Crystal; Symmetry; System; Theory; Remark; Result
CaFeCo8Si4; I4/mcm, #140; -; DFT-r2SCAN; -; formation enthalpy -0.31 eV atom⁻¹
Mn3GaC; Pm-3m, #221; double counting: fixed, bands: r2scan, kelvin: 600; r2SCAN+DMFT at 600 K with a fixed double counting, paramagnetic; -; "Eg (DMFT, paramagnetic) 0.0 eV; long-lived local magnetic moment (DMFT) 2.11 Bohr magnetons; instantaneous on-site magnetic moment m_inst (DMFT) 2.76 Bohr magnetons"
TlCu3Ti2Te5; Cmcm; -; DFT-r2SCAN; the magnetic order is undecided; magnetic moment 0.18 μB/atom
Sr3Ni8B8; P-1; -; DFT-r2SCAN; -; "shear modulus G 48 GPa; modulus of elasticity in tension 125 GPa"
NiCr2ZrO6; P2_1/c, #14; -; r2SCAN+U; -; "largest site-resolved magnetic moment 2.41 Bohr magnetons; μ0M 0.00 T; energy gain of the FM state over the most stable alternative spin configuration -29.1 meV per magnetic atom"
Sc3MoO6; Ia-3; -; r2SCAN+U; -; formation enthalpy -3.45 eV atom⁻¹
CoNiGaAs; Pmn21; no spin; DFT-r2SCAN; -; bulk modulus K 152 GPa
YFeSc2O6; Ibca, #73; -; r2SCAN+U; -; "calculated density 4.47 g/cm^3; formation energy with respect to competing phases 84 meV per atom"
Mg6ReO8; Fm-3m, #225; -; DFT-HSE06; -; computed E_gap 3.07 eV
Li2Tc4O9; P-3c1; -; DFT-r2SCAN; -; "calculated density 5.78 g/cm^3; formation energy with respect to competing phases 46 meV per atom; E_coh 5.35 eV atom⁻¹"
Ta4FeSi; P4/mcc; -; DFT-r2SCAN; -; magnetization μ_0M (r2SCAN) 0.00 T
Hf4Ni5Sn4; P-43m; -; DFT-r2SCAN; -; formation enthalpy -0.58 eV atom⁻¹
Al2TiS4; Pnma, #62; -; HSE06+D3; -; atomic volume 18.2 A^3/atom
Co4VO6(PO4); C2; -; DFT-HSE06; -; mean AM spin splitting at the HSE06 level 0.087 eV
Cs2K2LiInSn3; P1, #1; -; DFT-r2SCAN; -; magnetic moment 0.00 μB/atom
ordered Cd0.8Zn0.2S; R3m, #160; -; GW (G₀W₀@HSE06); -; computed E_gap 2.70 eV
MgIn2Ga; Cmc2_1, #36; -; DFT-r2SCAN; -; "calculated density 5.88 g/cm^3; formation energy with respect to competing phases 72 meV per atom; E_coh 2.37 eV atom⁻¹; D(EF) 0.35 per eV per atom"
(1 0 1)-oriented Cr2Te2S surface; Pbcn, #60; -; r2SCAN+rVV10; -; E_surf 0.73 J/m²
Bi2Pt2O7 pyrochlore; -; -; DFT-HSE06; -; computed E_gap 2.09 eV
Sr2AgF7; C2/c, #15; -; DFT-r2SCAN; -; atomic volume 14.5 A^3/atom
rock-salt LaAs; -; -; r2SCAN+rVV10; -; reaction energy ΔE_rxn for loss of As(s) 3.67 eV per As atom
CoAlCrO4; Imma, #74; -; r2SCAN+U; -; "calculated density 4.81 g/cm^3; formation energy with respect to competing phases 0 meV per atom"
Li12MnO7; Pnma, #62; -; r2SCAN+U; -; formation enthalpy -2.01 eV atom⁻¹
La2Ni17; P6/mmm, #191; -; DFT-r2SCAN; -; formation enthalpy -0.04 eV atom⁻¹